[r2SCAN+rVV10+SOC] Ge3Sb2Se3Te3 (Cm): density of states N(E) averaged over approximately E_F ± 0.4 eV = 0.185 states/eV per atom
[PBEsol] Mg2Ag2In (P4/mbm, No. 127), Ga_In center, 1 in every 6 substituted (remark: doubtful): density of states N(E) averaged over approximately E_F ± 0.4 eV = 0.271 states/eV per atom
[HISS] RuPt4Al2 (I4mm, No. 107): density of states N(E) averaged over approximately E_F ± 0.4 eV = 0.465 states/eV per atom
[HISS] Sr2CaPd3Sb4 (C222), Li substituting for Pd (8-fold site), 1 in 9: density of states N(E) averaged over approximately E_F ± 0.4 eV = 0.336 states/eV per atom
[r2SCAN] Ti2BN (Cmcm, No. 63): density of states N(E) averaged over approximately E_F ± 0.4 eV = 0.371 states/eV per atom
[r2SCAN] MnRhSi (Pnma, No. 62): density of states N(E) averaged over approximately E_F ± 0.4 eV = 0.323 states/eV per atom, spin polarisation near the Fermi level = -19.04 %, maximum local spin moment = 3.846 μ_B
[PBEsol] La8As5P (I-4): density of states N(E) averaged over approximately E_F ± 0.4 eV = 0.822 states/eV per atom
[optB88-vdW] In3Bi3Se8 (R-3m), Te substituting for Bi, 1 in 6: density of states N(E) averaged over approximately E_F ± 0.4 eV = 0.260 states/eV per atom
[r2SCAN] CaTi2O4 (Cmcm, No. 63), P_Ti center, 8.33% P doping: density of states N(E) averaged over approximately E_F ± 0.4 eV = 0.430 states/eV per atom
[HSE06] HfMoN2 (P-6m2, No. 187), Mo_N[0] center (next to 2 Hf and 3 Mo), 32-atom simulation cell: density of states N(E) averaged over approximately E_F ± 0.4 eV = 0.355 states/eV per atom
[MS-PBEl] Ca3Ag2Al9 (C2/m, No. 12), v_Ca[0] center (12-fold site), 28-atom simulation cell: density of states N(E) averaged over approximately E_F ± 0.4 eV = 0.275 states/eV per atom
[MS2] NbB2 (P63/mmc): density of states N(E) averaged over approximately E_F ± 0.4 eV = 0.116 states/eV per atom
[HSE06] BaMgPdAl (R3m, No. 160): density of states N(E) averaged over approximately E_F ± 0.4 eV = 0.576 states/eV per atom
[HSE06] AgF3 (silver trifluoride) (Im-3, No. 204): density of states N(E) averaged over approximately E_F ± 0.4 eV = 0.199 states/eV per atom
[rMS-RPBEl] CaY3 (P6_3/mmc, No. 194): density of states N(E) averaged over approximately E_F ± 0.4 eV = 1.838 states/eV per atom
[r2SCAN] Sc2ZrIr9 (P4/mmm, No. 123): density of states N(E) averaged over approximately E_F ± 0.4 eV = 0.844 states/eV per atom